Simulation summary

Formula & Space group & Case & Theory & Result \\
\hline
NaHfReH$_6$ & F$\bar{4}$3m, #216 & - & PBEsol, harmonic & lowest Γ-point optical phonon frequency (PBEsol, negative if imaginary) 131 cm^-1; highest zone-centre vibrational frequency in PBEsol neglecting LO–TO splitting 1911 cm^-1; lowest phonon frequency at cell-doubling q-points (PBEsol, negative if imaginary) 87 cm^-1; largest imaginary phonon frequency from PBEsol (shown as negative, 0 if none) 0 cm^-1; upper edge of the PBEsol phonon spectrum 1912 cm^-1; average phonon wavenumber in GGA-PBEsol 749 cm^-1 \\
W$_2$O$_5$F & P4/mmm, #123 & - & DFT-PBE & shear modulus G 105 GPa; Young's modulus (Y) 267 GPa \\
CrIrF$_6$ & R$\bar{3}$, #148 & - & r2SCAN+U & formation enthalpy -2.29 eV atom⁻¹ \\
LiUN$_2$ & I4$_1$/amd, #141 & - & DFT-r2SCAN & bulk elastic modulus 161 GPa \\
BaPtSn & P2$_1$3, #198 & - & DFT-r2SCAN & formation enthalpy -0.96 eV atom⁻¹ \\
CaBiO$_2$Br & P2$_1$/m, #11 & - & DFT-r2SCAN & formation enthalpy -2.12 eV atom⁻¹ \\
ScMnAl & Imma, #74 & - & DFT-r2SCAN & V/N 17.6 Å^3/atom \\
V$_2$O$_3$F & Amm2, #38 & - & r2SCAN+U & formation enthalpy -2.67 eV atom⁻¹ \\
La$_2$Mn$_2$Br & P6$_3$/mmc, #194 & - & DFT-r2SCAN & maximum local magnetic moment 3.37 μB; magnetic polarization J 0.00 T; magnitude of the spin polarization at the Fermi level 0.0 %; energy gain of the FM state over the most stable alternative spin configuration -321 meV per magnetic atom \\
Rb$_2$Pt$_2$CrS$_4$ & Fmmm, #69 & - & r2SCAN+rVV10 & V/N 24.7 Å^3/atom \\
Na$_3$Fe$_6$O$_{10}$ & P1, #1 & - & r2SCAN+U & calculated bandgap 1.42 eV \\
IrZn$_2$In & Cmcm, #63 & - & DFT-r2SCAN & theoretical density 10.32 g/cm³; cohesive energy E$_c$ 3.31 eV atom⁻¹; DOS at the Fermi level 0.334 per eV per atom \\
YTaN2 & P63/mmc & compare: mixture & DFT-PBE & DFT-PBE atomic volume 12.18 Å^3/atom; energy of formation calculated with the PBE functional -1.430 eV atom⁻¹ \\
alpha-Sr2CrO4 & I4/mmm & element: Cr & PBEsol+U+V (U and V by linear response) & maximum atomic moment m$_{max}$ within PBEsol+U+V 1.75 μB \\
Ra$_5$O(O$_2$)F$_6$ & Cm, #8 & - & r2SCAN+rVV10 & magnetic moment per atom 0.00 μB/atom \\
VNi$_3$ & I4/mmm, #139 & - & DFT-r2SCAN & V/N 10.9 Å^3/atom \\